DFT-r2SCAN run on monoclinic YHf3S6 [C2/m] finished: formation energy = -1.92 eV per atom
DFT-r2SCAN run on orthorhombic BaPt [Cmcm] finished: formation energy = -0.84 eV per atom
DFT-r2SCAN run on rhombohedral SrTaN2 [R-3m] finished: formation energy = -1.22 eV per atom
DFT-r2SCAN run on orthorhombic RbGa3Ge3Te2 [Amm2] finished: formation energy = -0.29 eV per atom
r2SCAN+U run on tetragonal Li4UO5 [I4/m] finished: formation energy = -2.70 eV per atom; vs experimental value: formation enthalpy -2639.4 kJ/mol (298.15 K, solution calorimetry)
DFT-r2SCAN run on rhombohedral K2Th2P3F [R-3m] finished: formation energy = -1.74 eV per atom
r2SCAN+rVV10 run on Ba3Hg2Sb4 [C2/m] finished: formation energy = -0.90 eV per atom
DFT-r2SCAN run on triclinic Na4WO5 [P-1] finished: formation energy = -2.18 eV per atom
r2SCAN+rVV10 run on Na2ZnGeSe4 [I-4] finished: formation energy = -0.85 eV per atom
DFT-r2SCAN run on orthorhombic LiPdCu4 [Pmma] finished: formation energy = -0.12 eV per atom
DFT-r2SCAN run on monoclinic K3RhGe [P21/m] finished: formation energy = -0.27 eV per atom
DFT-HSE06 run on K2NiF4-type Ba2ZrS4 finished: formation energy = -2.13 eV per atom